tetragonal AgInSe4Zn2 in #121
functional: SCAN0
theoretical energy band gap: 2.43 eV

orthorhombic Ru4TaW in #65
functional: HSE12s
theoretical energy band gap: 0.00 eV